Calculations on AuPd3Eu2Si4 (P-4m2, No. 115) with PBE+U yield a max. atomic spin moment m_s of 6.690 μ_B. Calculations on a two-dimensional (2D) nanosheet of BiSb3Se2Te4 (under an in-plane biaxial strain of -0.5%) with HSE06@PBE yield an E_vac − E_CBM of 4.2 eV.